{"compound": "KMo2AgC2", "space_group": "P-6m2", "system": "uniaxial strain ∥ [0001]: +0.75%", "method": "RPBE", "density of states within about 0.2 eV of the Fermi level [states/eV per atom]": 0.668, "energy relative to the unstrained cell [meV/atom]": 0.493, "uniaxial stress, positive in tension [GPa]": 1.115}
{"compound": "Au4VO4", "space_group": "I-42m", "method": "LDA", "density of states within about 0.2 eV of the Fermi level [states/eV per atom]": 0.360}
{"compound": "HfZrIn", "space_group": "Ima2", "method": "LDA", "density of states within about 0.2 eV of the Fermi level [states/eV per atom]": 0.897}
{"compound": "MnP-type WP", "space_group": "Pnma", "system": "6 GPa", "method": "PBE", "density of states within about 0.2 eV of the Fermi level [states/eV per atom]": 0.402}
{"compound": "TaOsAgZn", "space_group": "P4mm", "system": "at 8 GPa", "method": "r²SCAN", "density of states within about 0.2 eV of the Fermi level [states/eV per atom]": 0.443, "mean Fermi velocity [10⁵ m/s]": 4.493}
{"compound": "PbZr2CGe2", "space_group": "I-4m2", "method": "r²SCAN", "remark": "doubtful", "density of states within about 0.2 eV of the Fermi level [states/eV per atom]": 0.426}
{"compound": "YTaSe4", "space_group": "P-6m2", "system": "with the lattice vectors of InTaSe4", "method": "rev-vdW-DF2", "density of states within about 0.2 eV of the Fermi level [states/eV per atom]": 1.035}
{"compound": "TiGe2TaO6", "space_group": "Fm-3m", "method": "AM05", "density of states within about 0.2 eV of the Fermi level [states/eV per atom]": 0.432}